crystal	symmetry	method	θD^el [K]
Co4Ni4Pd4Pt	I4/m, No. 87	EAM (force field)	312.0